Relaxed structures from a DFT study of Ni at the coincidence interface of Cu(111) with O-terminated α-quartz SiO2(0001)

They can include metastable forms and reference structures, such as a clean host or a free molecule. Learned potentials proposed many of the starting structures, and made any amorphous part.

A periodic cell (Cu86NiO36Si15), relaxed in r2SCAN with the first 21 atoms held:
138
Lattice="7.585 4.3792 0 -7.585 4.3792 0 0.9284 1.6236 25.1475" pbc="T T T"
Si -5.202 5.273 21.644
Si -0.145 5.273 21.644
Si 4.911 5.273 21.644
O -0.626 3.957 22.442
O 4.431 3.957 22.442
O 1.903 8.336 22.442
O -5.014 6.44 22.781
O 0.042 6.44 22.781
O 5.099 6.44 22.781
Cu -2.304 3.803 23.806
Cu 2.752 3.803 23.806
Cu 0.224 8.182 23.806
Cu 0.218 3.717 24.172
Cu -6.228 5.935 24.248
Cu -3.625 5.899 24.156
Cu -1.172 5.935 24.248
Cu 1.432 5.899 24.156
Cu 3.885 5.936 24.248
Cu 6.489 5.899 24.156
Cu -2.31 8.096 24.172
Cu 2.747 8.097 24.172
Cu -2.051 1.405 1.009
Cu 0.506 1.423 1.023
Cu -3.321 3.567 0.99
Cu 1.735 3.566 0.99
Cu -4.579 5.785 1.009
Cu -2.022 5.801 1.023
Cu 0.476 5.786 1.008
Cu 3.036 5.803 1.022
Cu -0.793 7.946 0.99
Cu -5.831 3.579 1.075
Cu -0.773 3.579 1.075
Cu 4.281 3.579 1.075
Cu -2.055 2.864 3.09
Cu 0.491 2.865 3.109
Cu 3 2.864 3.091
Cu -5.836 5.059 3.092
Cu -3.311 5.051 3.077
Cu -0.78 5.059 3.091
Cu 1.746 5.053 3.075
Cu 4.277 5.059 3.091
Cu 6.803 5.051 3.077
Cu -2.039 7.244 3.107
Cu 0.472 7.244 3.09
Cu 3.019 7.245 3.11
Cu -2.053 4.329 5.148
Cu 3.003 4.33 5.147
Cu -3.322 6.516 5.15
Cu -0.789 2.136 5.151
Cu 1.745 2.139 5.17
Cu -4.578 4.332 5.164
Cu 0.479 4.332 5.158
Cu 5.536 4.332 5.159
Cu -0.784 6.519 5.164
Cu 1.737 6.52 5.151
Cu 4.274 6.518 5.164
Cu 0.475 8.709 5.151
Cu 0.475 1.408 7.214
Cu -3.313 3.606 7.233
Cu -0.794 3.601 7.205
Cu 1.741 3.611 7.232
Cu 4.257 3.602 7.203
Cu -4.59 5.791 7.25
Cu -2.061 5.79 7.202
Cu 0.472 5.797 7.238
Cu 2.997 5.795 7.204
Cu 5.532 5.794 7.238
Cu -0.789 7.985 7.232
Cu 1.73 7.99 7.216
Cu 0.461 2.86 9.244
Cu -2.076 7.248 9.242
Cu 2.977 7.26 9.244
Cu -2.039 2.883 9.319
Cu 3.011 2.876 9.317
Ni -5.877 5.054 9.268
Cu -3.318 5.081 9.315
Cu -0.825 5.051 9.257
Cu 1.749 5.084 9.316
Cu 4.232 5.052 9.256
Cu 6.818 5.081 9.314
Cu 0.493 7.273 9.318
Cu 1.706 2.104 11.213
Cu -4.641 4.346 11.213
Cu 0.421 4.343 11.213
Cu 5.481 4.347 11.21
Cu -0.819 6.489 11.214
Cu 4.233 6.488 11.214
Cu -0.816 2.152 11.447
Cu -2.096 4.315 11.428
Cu 2.962 4.314 11.428
Cu -3.334 6.531 11.445
Cu 1.716 6.524 11.448
Cu 0.448 8.703 11.421
Cu 1.057 3.238 13.299
Cu -1.488 7.618 13.296
Cu 3.577 7.619 13.299
O -2.441 4.146 13.42
O 2.621 4.149 13.421
O 0.077 8.525 13.408
O -0.5 2.31 13.471
O -3.043 6.683 13.475
O 2.02 6.69 13.474
Si -2.661 5.412 14.4
Si 2.396 5.416 14.399
Si 7.453 5.411 14.393
O 1.242 1.385 15.186
O -1.288 5.777 15.191
O 3.767 5.781 15.194
O -3.82 5.046 15.474
O 1.233 5.05 15.467
O 6.289 5.053 15.464
Si -5.208 5.319 16.252
Si -0.153 5.322 16.251
Si 4.905 5.322 16.251
O -0.601 3.944 16.955
O 4.457 3.943 16.953
O 1.931 8.322 16.96
O -5.021 6.509 17.32
O 0.039 6.507 17.324
O 5.096 6.504 17.326
Si 3.505 3.223 18.049
Si -1.55 3.223 18.053
Si 0.977 7.602 18.054
O -2.504 4.329 18.732
O 2.554 4.332 18.73
O 0.024 8.711 18.731
O -0.609 2.494 19.137
O -3.139 6.87 19.133
O 1.916 6.871 19.14
Si -2.664 5.498 19.846
Si 2.392 5.497 19.847
Si 7.449 5.498 19.847
O -6.291 5.755 20.544
O -1.234 5.755 20.543
O 3.822 5.756 20.544
O -3.773 5.03 20.916
O 1.284 5.027 20.917
O 6.34 5.029 20.916

A periodic cell (Cu86NiO36Si15), relaxed in r2SCAN with the first 21 atoms held:
138
Lattice="7.585 4.3792 0 -7.585 4.3792 0 0.9284 1.6236 25.1475" pbc="T T T"
Si -5.202 5.273 21.644
Si -0.145 5.273 21.644
Si 4.911 5.273 21.644
O -0.626 3.957 22.442
O 4.431 3.957 22.442
O 1.903 8.336 22.442
O -5.014 6.44 22.781
O 0.042 6.44 22.781
O 5.099 6.44 22.781
Cu -2.304 3.803 23.806
Cu 2.752 3.803 23.806
Cu 0.224 8.182 23.806
Cu 0.218 3.717 24.172
Cu -6.228 5.935 24.248
Cu -3.625 5.899 24.156
Cu -1.172 5.935 24.248
Cu 1.432 5.899 24.156
Cu 3.885 5.936 24.248
Cu 6.489 5.899 24.156
Cu -2.31 8.096 24.172
Cu 2.747 8.097 24.172
Cu -2.052 1.405 1.008
Cu 0.505 1.422 1.023
Cu -3.322 3.566 0.99
Cu 1.735 3.565 0.99
Cu -4.58 5.784 1.008
Cu -2.023 5.801 1.023
Cu 0.476 5.785 1.008
Cu 3.034 5.802 1.023
Cu -0.793 7.945 0.99
Cu -5.831 3.578 1.075
Cu -0.775 3.578 1.075
Cu 4.281 3.578 1.075
Cu -2.057 2.864 3.091
Cu 0.489 2.865 3.109
Cu 3 2.864 3.091
Cu -5.837 5.058 3.09
Cu -3.311 5.051 3.076
Cu -0.781 5.058 3.09
Cu 1.744 5.051 3.076
Cu 4.276 5.059 3.091
Cu 6.802 5.051 3.077
Cu -2.039 7.245 3.108
Cu 0.471 7.243 3.091
Cu 3.018 7.244 3.109
Cu -0.793 2.137 5.15
Cu 3.001 4.329 5.147
Cu -3.321 6.515 5.147
Cu 1.736 6.517 5.147
Cu 0.474 8.708 5.148
Cu 1.744 2.139 5.165
Cu -4.577 4.331 5.162
Cu -2.055 4.329 5.15
Cu 0.475 4.331 5.164
Cu 5.534 4.334 5.162
Cu -0.785 6.518 5.165
Cu 4.272 6.518 5.169
Cu 0.468 1.411 7.203
Cu -3.31 3.604 7.242
Cu -0.805 3.599 7.213
Cu 1.738 3.606 7.235
Cu 4.256 3.603 7.204
Cu -4.584 5.794 7.239
Cu -2.062 5.793 7.202
Cu 0.47 5.795 7.24
Cu 2.992 5.79 7.203
Cu 5.529 5.8 7.247
Cu -0.789 7.986 7.232
Cu 1.731 7.98 7.206
Cu 0.436 2.869 9.245
Cu -2.079 7.244 9.243
Cu 2.989 7.249 9.244
Ni -2.045 2.878 9.32
Cu 3.012 2.882 9.321
Cu -0.834 5.04 9.258
Cu -5.888 5.051 9.258
Cu -3.307 5.069 9.316
Cu 1.747 5.082 9.319
Cu 4.234 5.058 9.255
Cu 6.795 5.088 9.314
Cu 0.484 7.261 9.321
Cu 1.697 2.108 11.216
Cu -4.647 4.346 11.215
Cu 0.417 4.345 11.216
Cu 5.471 4.339 11.212
Cu -0.83 6.483 11.216
Cu 4.233 6.491 11.211
Cu -0.831 2.157 11.438
Cu -2.105 4.3 11.421
Cu 2.955 4.313 11.432
Cu -3.348 6.525 11.449
Cu 0.423 8.693 11.429
Cu 1.71 6.527 11.451
Cu 1.052 3.241 13.302
Cu -1.488 7.619 13.3
Cu 3.577 7.62 13.3
O -2.441 4.151 13.416
O 2.616 4.15 13.426
O 0.08 8.523 13.421
O -0.502 2.306 13.46
O -3.044 6.688 13.477
O 2.021 6.691 13.475
Si -2.664 5.414 14.4
Si 2.394 5.418 14.403
Si 7.451 5.415 14.395
O 1.239 1.397 15.189
O -1.294 5.778 15.196
O 3.764 5.783 15.198
O -3.826 5.045 15.468
O 1.23 5.056 15.471
O 6.287 5.062 15.467
Si -5.211 5.321 16.251
Si -0.156 5.324 16.255
Si 4.903 5.326 16.255
O -0.601 3.944 16.956
O 4.459 3.944 16.955
O 1.924 8.324 16.955
O -5.018 6.508 17.321
O 0.033 6.507 17.329
O 5.093 6.507 17.331
Si -1.551 3.225 18.055
Si 3.506 3.224 18.051
Si 0.975 7.603 18.054
O -2.504 4.333 18.732
O 2.553 4.333 18.729
O 0.023 8.712 18.733
O -0.61 2.495 19.14
O -3.14 6.873 19.137
O 1.917 6.873 19.137
Si -2.664 5.5 19.847
Si 2.393 5.498 19.846
Si 7.449 5.5 19.848
O -6.291 5.757 20.544
O -1.234 5.757 20.544
O 3.822 5.756 20.544
O -3.772 5.03 20.917
O 1.284 5.028 20.916
O 6.341 5.029 20.918

A periodic cell (Cu86NiO36Si15), relaxed in r2SCAN with the first 21 atoms held:
138
Lattice="7.585 4.3792 0 -7.585 4.3792 0 0.9284 1.6236 25.1475" pbc="T T T"
Si -5.202 5.273 21.644
Si -0.145 5.273 21.644
Si 4.911 5.273 21.644
O -0.626 3.957 22.442
O 4.431 3.957 22.442
O 1.903 8.336 22.442
O -5.014 6.44 22.781
O 0.042 6.44 22.781
O 5.099 6.44 22.781
Cu -2.304 3.803 23.806
Cu 2.752 3.803 23.806
Cu 0.224 8.182 23.806
Cu 0.218 3.717 24.172
Cu -6.228 5.935 24.248
Cu -3.625 5.899 24.156
Cu -1.172 5.935 24.248
Cu 1.432 5.899 24.156
Cu 3.885 5.936 24.248
Cu 6.489 5.899 24.156
Cu -2.31 8.096 24.172
Cu 2.747 8.097 24.172
Cu -2.051 1.405 1.009
Cu 0.506 1.422 1.022
Cu -3.322 3.566 0.99
Cu 1.735 3.567 0.99
Cu -4.579 5.784 1.009
Cu -2.023 5.802 1.023
Cu 0.478 5.785 1.009
Cu 3.034 5.801 1.023
Cu -0.793 7.946 0.989
Cu -5.831 3.578 1.075
Cu -0.775 3.578 1.075
Cu 4.282 3.578 1.075
Cu -2.056 2.863 3.09
Cu 0.49 2.864 3.109
Cu 3 2.863 3.09
Cu -5.837 5.058 3.091
Cu -3.311 5.051 3.077
Cu -0.78 5.058 3.09
Cu 1.746 5.051 3.077
Cu 4.276 5.058 3.091
Cu 6.802 5.051 3.078
Cu -2.038 7.244 3.108
Cu 0.472 7.243 3.09
Cu 3.019 7.243 3.109
Cu -0.792 2.136 5.15
Cu -2.054 4.328 5.148
Cu 3.003 4.328 5.147
Cu -3.32 6.516 5.147
Cu 1.736 6.516 5.147
Cu 0.475 8.707 5.15
Cu 1.743 2.137 5.169
Cu -4.579 4.331 5.159
Cu 0.478 4.331 5.16
Cu 5.534 4.331 5.162
Cu -0.784 6.519 5.168
Cu 4.274 6.516 5.168
Cu 0.462 1.407 7.21
Cu -3.316 3.606 7.232
Cu -0.798 3.602 7.205
Cu 1.739 3.605 7.235
Cu 4.257 3.599 7.205
Cu -4.585 5.792 7.24
Cu -2.061 5.791 7.204
Cu 0.473 5.794 7.239
Cu 2.996 5.789 7.202
Cu 5.535 5.791 7.247
Cu -0.787 7.992 7.241
Cu 1.732 7.979 7.205
Cu 0.446 2.854 9.245
Cu 2.977 7.245 9.244
Cu -2.069 7.253 9.242
Cu -2.04 2.87 9.318
Cu 3.017 2.881 9.323
Cu -5.896 5.048 9.258
Cu -0.827 5.044 9.259
Cu 4.24 5.049 9.255
Cu -3.309 5.078 9.318
Cu 1.747 5.078 9.318
Ni 6.8 5.079 9.313
Cu 0.478 7.268 9.319
Cu 1.708 2.102 11.217
Cu -4.64 4.338 11.213
Cu 0.419 4.334 11.215
Cu 5.483 4.338 11.207
Cu -0.825 6.475 11.217
Cu 4.228 6.481 11.215
Cu -0.81 2.125 11.434
Cu -2.097 4.303 11.433
Cu 2.96 4.308 11.433
Cu 1.712 6.522 11.449
Cu 0.417 8.691 11.42
Cu -3.343 6.521 11.45
Cu 1.055 3.235 13.302
Cu -1.479 7.613 13.301
Cu 3.575 7.614 13.301
O -2.441 4.139 13.426
O 2.62 4.144 13.428
O 0.089 8.52 13.419
O -0.502 2.304 13.46
O -3.033 6.682 13.472
O 2.018 6.683 13.474
Si -2.661 5.409 14.401
Si 2.394 5.413 14.403
Si 7.452 5.412 14.392
O 1.236 1.397 15.191
O -1.29 5.774 15.195
O 3.763 5.781 15.199
O 1.231 5.048 15.472
O -3.826 5.053 15.47
O 6.286 5.056 15.46
Si -5.213 5.323 16.252
Si -0.154 5.32 16.255
Si 4.904 5.322 16.252
O -0.6 3.942 16.959
O 4.458 3.941 16.953
O 1.926 8.323 16.956
O -5.023 6.509 17.324
O 0.037 6.505 17.328
O 5.097 6.501 17.329
Si -1.551 3.222 18.055
Si 3.506 3.223 18.05
Si 0.976 7.602 18.053
O -2.505 4.329 18.733
O 2.555 4.333 18.73
O 0.023 8.71 18.732
O -0.609 2.494 19.141
O -3.14 6.87 19.135
O 1.918 6.873 19.138
Si -2.664 5.497 19.847
Si 2.393 5.498 19.847
Si 7.449 5.497 19.848
O -6.291 5.755 20.544
O -1.234 5.756 20.544
O 3.823 5.757 20.544
O -3.772 5.029 20.918
O 1.284 5.029 20.916
O 6.341 5.028 20.918

A periodic cell (Cu86NiO36Si15), relaxed in r2SCAN with the first 21 atoms held:
138
Lattice="7.585 4.3792 0 -7.585 4.3792 0 0.9284 1.6236 25.1475" pbc="T T T"
Si -5.202 5.273 21.644
Si -0.145 5.273 21.644
Si 4.911 5.273 21.644
O -0.626 3.957 22.442
O 4.431 3.957 22.442
O 1.903 8.336 22.442
O -5.014 6.44 22.781
O 0.042 6.44 22.781
O 5.099 6.44 22.781
Cu -2.304 3.803 23.806
Cu 2.752 3.803 23.806
Cu 0.224 8.182 23.806
Cu 0.218 3.717 24.172
Cu -6.228 5.935 24.248
Cu -3.625 5.899 24.156
Cu -1.172 5.935 24.248
Cu 1.432 5.899 24.156
Cu 3.885 5.936 24.248
Cu 6.489 5.899 24.156
Cu -2.31 8.096 24.172
Cu 2.747 8.097 24.172
Cu -2.051 1.406 1.009
Cu 0.507 1.423 1.022
Cu -3.322 3.566 0.99
Cu 1.735 3.567 0.99
Cu -4.579 5.785 1.009
Cu -2.022 5.802 1.022
Cu 0.478 5.785 1.009
Cu 3.035 5.802 1.022
Cu -0.793 7.945 0.99
Cu -5.831 3.579 1.075
Cu -0.775 3.578 1.075
Cu 4.283 3.579 1.075
Cu -2.057 2.864 3.09
Cu 0.49 2.866 3.108
Cu 3 2.866 3.09
Cu -5.836 5.059 3.091
Cu -3.311 5.052 3.076
Cu -0.781 5.059 3.091
Cu 1.746 5.052 3.076
Cu 4.277 5.059 3.091
Cu 6.804 5.052 3.076
Cu -2.038 7.244 3.108
Cu 0.473 7.244 3.091
Cu 3.019 7.245 3.11
Cu -0.792 2.139 5.147
Cu -2.056 4.329 5.15
Cu -3.32 6.518 5.147
Cu 1.745 2.14 5.164
Cu -4.579 4.333 5.162
Cu 0.478 4.333 5.16
Cu 3.003 4.332 5.151
Cu 5.536 4.333 5.159
Cu -0.784 6.519 5.166
Cu 1.737 6.518 5.15
Cu 4.273 6.519 5.168
Cu 0.477 8.708 5.151
Cu 0.469 1.413 7.203
Cu -3.324 3.604 7.242
Cu -0.799 3.603 7.205
Cu 1.741 3.61 7.234
Cu 4.26 3.605 7.205
Cu -4.584 5.798 7.237
Cu -2.062 5.792 7.203
Cu 0.472 5.795 7.239
Cu 2.995 5.799 7.211
Cu 5.531 5.795 7.237
Cu -0.786 7.987 7.234
Cu 1.736 7.979 7.213
Cu 0.453 2.87 9.246
Cu -2.074 7.249 9.246
Ni 2.983 7.249 9.242
Cu -2.051 2.884 9.316
Cu 3.017 2.884 9.321
Cu -5.875 5.045 9.255
Cu -3.313 5.073 9.311
Cu -0.824 5.053 9.26
Cu 1.756 5.093 9.316
Cu 4.228 5.061 9.256
Cu 6.805 5.084 9.318
Cu 0.5 7.265 9.319
Cu 1.708 2.105 11.217
Cu -4.632 4.336 11.204
Cu 0.426 4.347 11.215
Cu 5.477 4.348 11.216
Cu -0.818 6.491 11.217
Cu 4.229 6.494 11.207
Cu -2.089 4.319 11.428
Cu 2.962 4.311 11.431
Cu -3.339 6.529 11.449
Cu 1.731 6.535 11.436
Cu 0.431 8.696 11.431
Cu -0.812 2.151 11.45
Cu 1.05 3.239 13.302
Cu -1.474 7.62 13.302
Cu 3.571 7.619 13.3
O -2.446 4.147 13.416
O 2.618 4.146 13.421
O 0.092 8.53 13.422
O -0.508 2.312 13.477
O -3.031 6.689 13.475
O 2.015 6.683 13.47
Si -2.66 5.413 14.398
Si 2.395 5.414 14.399
Si 7.453 5.416 14.402
O 1.239 1.4 15.197
O -1.287 5.77 15.192
O 3.767 5.78 15.192
O 1.236 5.049 15.472
O -3.823 5.053 15.469
O 6.289 5.051 15.469
Si -5.208 5.322 16.254
Si -0.151 5.32 16.254
Si 4.903 5.324 16.252
O -0.597 3.942 16.959
O 4.455 3.945 16.955
O 1.929 8.323 16.956
O -5.018 6.505 17.329
O 0.037 6.507 17.324
O 5.094 6.507 17.325
Si -1.551 3.224 18.054
Si 3.506 3.225 18.053
Si 0.977 7.603 18.052
O -2.504 4.333 18.731
O 2.552 4.332 18.732
O 0.024 8.711 18.731
O -0.613 2.493 19.14
O -3.137 6.875 19.138
O 1.917 6.872 19.138
Si -2.664 5.499 19.847
Si 2.392 5.498 19.847
Si 7.449 5.498 19.848
O -6.292 5.756 20.545
O -1.234 5.756 20.544
O 3.822 5.756 20.544
O -3.773 5.03 20.916
O 1.285 5.029 20.918
O 6.341 5.027 20.918

A periodic cell (Cu86NiO36Si15, net moment 0.7 μB), relaxed in r2SCAN with the first 21 atoms held:
138
Lattice="7.585 4.3792 0 -7.585 4.3792 0 0.9284 1.6236 25.1475" pbc="T T T"
Si -5.202 5.273 21.644
Si -0.145 5.273 21.644
Si 4.911 5.273 21.644
O -0.626 3.957 22.442
O 4.431 3.957 22.442
O 1.903 8.336 22.442
O -5.014 6.44 22.781
O 0.042 6.44 22.781
O 5.099 6.44 22.781
Cu -2.304 3.803 23.806
Cu 2.752 3.803 23.806
Cu 0.224 8.182 23.806
Cu 0.218 3.717 24.172
Cu -6.228 5.935 24.248
Cu -3.625 5.899 24.156
Cu -1.172 5.935 24.248
Cu 1.432 5.899 24.156
Cu 3.885 5.936 24.248
Cu 6.489 5.899 24.156
Cu -2.31 8.096 24.172
Cu 2.747 8.097 24.172
Cu -2.055 1.408 1.008
Cu 0.502 1.425 1.023
Cu -3.325 3.569 0.99
Cu 1.731 3.569 0.99
Cu -4.583 5.788 1.008
Cu -2.027 5.804 1.023
Cu 0.473 5.787 1.007
Cu 3.031 5.805 1.023
Cu -0.797 7.948 0.99
Cu -5.835 3.581 1.076
Cu -0.778 3.581 1.075
Cu 4.278 3.58 1.075
Cu -2.064 2.869 3.09
Cu 0.482 2.87 3.11
Cu 2.992 2.869 3.091
Cu -5.844 5.064 3.091
Cu -3.319 5.057 3.077
Cu -0.788 5.065 3.091
Cu 1.738 5.057 3.076
Cu 4.269 5.064 3.091
Cu 6.794 5.057 3.077
Cu -2.046 7.25 3.109
Cu 0.464 7.249 3.091
Cu 3.011 7.25 3.11
Cu -0.803 2.145 5.149
Cu -2.064 4.337 5.149
Cu 2.992 4.337 5.149
Cu -3.33 6.525 5.147
Cu 1.725 6.525 5.149
Cu 0.464 8.716 5.149
Cu 1.734 2.146 5.169
Cu -4.589 4.34 5.163
Cu 0.468 4.339 5.16
Cu 5.524 4.339 5.163
Cu -0.794 6.526 5.168
Cu 4.262 6.526 5.166
Cu 0.453 1.423 7.206
Cu -3.33 3.618 7.238
Cu -0.812 3.611 7.208
Cu 1.727 3.617 7.238
Cu 4.243 3.613 7.208
Cu -4.595 5.807 7.242
Cu -2.075 5.801 7.206
Cu 0.458 5.802 7.241
Cu 2.981 5.803 7.207
Cu 5.514 5.805 7.242
Cu -0.802 7.996 7.239
Cu 1.717 7.992 7.207
Cu -2.098 7.259 9.248
Cu -2.06 2.892 9.328
Cu 0.435 2.881 9.251
Cu 2.994 2.893 9.333
Cu -5.901 5.064 9.259
Cu -3.331 5.092 9.329
Cu -0.845 5.063 9.261
Cu 1.728 5.096 9.324
Cu 4.211 5.065 9.263
Cu 6.79 5.093 9.322
Cu 0.471 7.277 9.324
Cu 2.962 7.263 9.252
Cu 1.674 2.108 11.233
Cu -4.678 4.358 11.231
Cu 0.397 4.354 11.222
Cu 5.46 4.363 11.218
Cu -0.838 6.504 11.218
Cu 4.204 6.503 11.227
Cu -2.121 4.327 11.428
Cu 2.936 4.328 11.43
Ni 0.396 8.708 11.431
Cu -0.834 2.156 11.468
Cu -3.36 6.544 11.467
Cu 1.682 6.551 11.474
Cu 1.035 3.266 13.311
Cu -1.467 7.64 13.293
Cu 3.553 7.639 13.314
O -2.464 4.165 13.412
O 2.611 4.157 13.418
O 0.098 8.574 13.361
O -0.523 2.345 13.514
O -3.021 6.711 13.496
O 2.007 6.697 13.513
Si -2.646 5.426 14.406
Si 2.41 5.415 14.413
Si 7.467 5.429 14.392
O -6.323 5.762 15.181
O -1.252 5.762 15.174
O 3.8 5.765 15.18
O 1.269 5.042 15.503
O 6.317 5.013 15.46
O -3.794 5.067 15.493
Si 4.931 5.307 16.244
Si -5.193 5.326 16.257
Si -0.131 5.322 16.258
O 4.47 3.939 16.957
O -0.586 3.951 16.969
O 1.945 8.328 16.963
O -5.025 6.518 17.324
O 0.042 6.519 17.319
O 5.126 6.498 17.309
Si -1.543 3.224 18.054
Si 3.51 3.227 18.052
Si 0.983 7.61 18.053
O -2.509 4.324 18.729
O 2.562 4.339 18.73
O 0.028 8.719 18.727
O -0.61 2.499 19.148
O -3.139 6.867 19.136
O 1.916 6.876 19.142
Si -2.665 5.493 19.845
Si 2.394 5.502 19.848
Si 7.449 5.5 19.849
O -6.291 5.757 20.546
O -1.234 5.75 20.541
O 3.822 5.761 20.546
O -3.773 5.026 20.916
O 1.285 5.028 20.916
O 6.34 5.025 20.916

A periodic cell (Cu86NiO36Si15, net moment 0.5 μB), relaxed in r2SCAN with the first 21 atoms held:
138
Lattice="7.585 4.3792 0 -7.585 4.3792 0 0.9284 1.6236 25.1475" pbc="T T T"
Si -5.202 5.273 21.644
Si -0.145 5.273 21.644
Si 4.911 5.273 21.644
O -0.626 3.957 22.442
O 4.431 3.957 22.442
O 1.903 8.336 22.442
O -5.014 6.44 22.781
O 0.042 6.44 22.781
O 5.099 6.44 22.781
Cu -2.304 3.803 23.806
Cu 2.752 3.803 23.806
Cu 0.224 8.182 23.806
Cu 0.218 3.717 24.172
Cu -6.228 5.935 24.248
Cu -3.625 5.899 24.156
Cu -1.172 5.935 24.248
Cu 1.432 5.899 24.156
Cu 3.885 5.936 24.248
Cu 6.489 5.899 24.156
Cu -2.31 8.096 24.172
Cu 2.747 8.097 24.172
Cu -2.046 1.401 1.01
Cu 0.51 1.419 1.022
Cu -3.318 3.562 0.989
Cu 1.739 3.562 0.989
Cu -4.574 5.78 1.01
Cu -2.017 5.799 1.022
Cu 0.482 5.781 1.009
Cu 3.039 5.798 1.022
Cu -0.789 7.941 0.989
Cu -5.826 3.574 1.075
Cu -0.771 3.574 1.074
Cu 4.286 3.575 1.074
Cu -2.048 2.856 3.091
Cu 0.499 2.857 3.108
Cu 3.008 2.856 3.089
Cu -3.301 5.043 3.076
Cu 1.754 5.043 3.075
Cu 6.812 5.043 3.077
Cu -5.829 5.051 3.089
Cu -0.772 5.05 3.089
Cu 4.286 5.051 3.091
Cu -2.03 7.238 3.108
Cu 0.481 7.236 3.09
Cu 3.028 7.236 3.108
Cu -0.778 2.125 5.149
Cu -2.04 4.318 5.149
Cu 3.017 4.318 5.146
Cu -3.306 6.505 5.147
Cu 1.751 6.504 5.147
Cu 0.489 8.696 5.149
Cu 1.758 2.127 5.166
Cu -4.565 4.32 5.158
Cu 0.492 4.32 5.16
Cu 5.549 4.321 5.163
Cu -0.77 6.505 5.163
Cu 4.288 6.506 5.169
Cu 0.487 1.394 7.204
Cu -3.3 3.594 7.234
Cu -0.78 3.587 7.205
Cu 1.76 3.592 7.232
Cu 4.277 3.588 7.208
Cu -4.565 5.78 7.24
Cu -2.044 5.777 7.206
Cu 0.491 5.779 7.238
Cu 3.016 5.775 7.206
Cu 5.548 5.78 7.245
Cu -0.769 7.967 7.233
Cu 1.75 7.964 7.207
Cu 0.471 2.846 9.242
Cu -2.017 2.866 9.324
Cu 3.035 2.865 9.322
Cu -5.856 5.027 9.261
Cu -0.804 5.034 9.258
Cu 4.253 5.032 9.269
Cu -3.284 5.061 9.324
Cu 1.769 5.06 9.317
Cu 6.828 5.063 9.32
Cu -2.054 7.233 9.251
Cu 0.508 7.244 9.323
Cu 3.008 7.226 9.253
Cu 1.724 2.081 11.217
Cu -4.609 4.321 11.225
Cu 0.439 4.314 11.212
Cu 5.513 4.334 11.231
Cu -0.798 6.461 11.222
Cu 4.28 6.465 11.234
Ni -0.771 2.123 11.433
Cu 2.985 4.29 11.446
Cu -3.315 6.505 11.439
Cu 1.743 6.505 11.434
Cu 0.451 8.672 11.448
Cu -2.066 4.277 11.456
Cu 1.041 3.205 13.287
Cu -1.463 7.579 13.307
Cu 3.605 7.59 13.313
O -0.517 2.247 13.391
O 2.605 4.117 13.442
O 2.042 6.664 13.443
O -2.42 4.129 13.463
O -3.036 6.671 13.454
O 0.11 8.473 13.46
Si -2.686 5.411 14.409
Si 2.372 5.399 14.396
Si 7.428 5.39 14.382
O 1.183 1.433 15.203
O -1.347 5.803 15.243
O 3.718 5.777 15.225
O -3.883 5.059 15.441
O 1.178 5.062 15.438
O 6.245 5.063 15.436
Si -5.253 5.336 16.245
Si -0.184 5.324 16.262
Si 4.878 5.318 16.255
O -0.616 3.933 16.95
O 1.888 8.33 16.939
O 4.452 3.931 16.954
O -5.038 6.508 17.327
O 0.032 6.489 17.35
O 5.086 6.493 17.335
Si -1.558 3.214 18.055
Si 3.497 3.218 18.053
Si 0.969 7.6 18.056
O -2.508 4.324 18.735
O 2.552 4.334 18.73
O 0.016 8.703 18.742
O -0.611 2.489 19.137
O -3.148 6.863 19.135
O 1.931 6.88 19.13
Si -2.666 5.493 19.848
Si 2.395 5.503 19.843
Si 7.449 5.496 19.851
O -6.289 5.756 20.543
O -1.237 5.755 20.544
O 3.824 5.756 20.542
O -3.772 5.025 20.92
O 1.283 5.037 20.911
O 6.343 5.029 20.923
